Fe2Ni3Cu [P4/mmm] | OFR2 (remark: doubtful: it includes the strain energy of another functional's geometry) | formation energy per atom -0.03 eV atom⁻¹
PdIn5 [P4/mmm] | DFT (PBEsol) | formation energy per atom -0.17 eV atom⁻¹